When As1 B1 S4 [I4̄] is calculated with PBEsol, the mass density is 2.97 g cm⁻³.

We ran r2SCAN on B1 Ba1 Nd1 O4 [P6̄m2] and found that its εs is 28.4.

We ran PBEsol on B2 C1 Ti1 Zr1 [R3m] and found that its e-ph-limited resistivity at 300 K, minimised over current direction is 6.77 μΩ·cm, its ratio of the largest to the smallest principal resistivity is 1.04 and its 300 K nanowire resistivity for a square cross section 8 nm on a side is 36.7 μΩ·cm.

When ThPb3 [Pm-3m] is calculated with r2SCAN with the coupling to phonons, the γ (r2SCAN) is 15.11 mJ/(mol K²).

When Ba8HfSn7O24 [Pm-3m] is calculated with DD-r2SCANH with spin-orbit coupling, the calculated energy band gap is 4.33 eV.

We ran PBE0 on kesterite Ag2ZnGeS4 [I-4] and found that its PBE0 band gap is 2.82 eV. When Ag2ZnGeS4 (tetragonal, I-42m) is measured, the band gap is 2.5 eV.

We ran G0W0 from r2SCAN (with r2SCAN's spin-orbit coupling added) on cubic RbMgF₃ and found that its calculated smallest direct gap from G0W0 with spin-orbit coupling is 12.46 eV and its smallest vertical gap minus band gap by single-shot GW including spin-orbit effects is 0.11 eV.

We ran r2SCAN on Ca1 In6 Mg1 [Fm3̄m] and found that its solar absorptance of a flat surface is 13 %, its plasmonic figure of merit −ε′/ε″ at 633 nm is 2.54, its R(633 nm) is 89 %, its light transmittance τv of a layer of thickness 10 nm under daylight illumination is 20 %, its absolute reflectance anisotropy between polarizations at 633 nm is 0 points and its mean interband contribution to Im ε between 800 and 2500 nm is 69.1.